DFT results

According to r2SCAN+rVV10, the (110) surface of Ni5Ga4Al [P4/mmm] (8.2 Å film) has an E_vac − E_F of 4.90 eV. At the HSE06 hybrid DFT level, the (112̄0) face of La₂Zr₃Zn₂ [R3m, No. 160] (12.7 Å film) shows an E_vac − E_F of 3.39 eV. According to AM05, the (100) face of Ag₄Cu [P4/nmm, No. 129] (11.4 Å film) has an E_vac − E_F of 4.05 eV. At the HSE06 hybrid DFT level, the (112̄0) face of Mn₄AuC₂As [P6̄m2, No. 187] (5.9 Å film) shows an E_vac − E_F of 4.36 eV. According to HISS, a (100) film of BaCoSi2 (about 10 Å thick (on the ordered crystal's own axes), with Sr for the outermost Ba) (remark: doubtful) has an E_vac − E_F of 3.38 eV. At the GGA-PBEsol level, the (010) surface of Co4Pt3Ni [Immm] (3.7 Å film) shows an E_vac − E_F of 5.20 eV. According to GGA-PBEsol, the (010) face of MgPd₆Zn₅ [Cmmm, No. 65] (18.4 Å film) has an E_vac − E_F of 4.49 eV. At the GGA-PBEsol level, the (101̄0) face of IrNi₅ [P6̄2m, No. 189] (7.5 Å film) shows an E_vac − E_F of 4.76 eV. At the HSE06 hybrid DFT level, the (010) face of Mg₄La₂IrRh [Amm2, No. 38] (4.1 Å film) shows an E_vac − E_F of 3.02 eV. At the PBEsol+SOC level, the (101̄0) face of CoAg₂Cu₃ [P3̄m1, No. 164] (9.2 Å film) shows an E_vac − E_F of 4.51 eV. At the AM05 level, the (112̄0) face of LaNiSi₂ [R3̄m, No. 166] (7.8 Å film) shows an E_vac − E_F of 3.31 eV. According to r2SCAN meta-GGA, the (11-20) surface of IrCu3 [R-3m] (3.9 Å film) has an E_vac − E_F of 4.46 eV.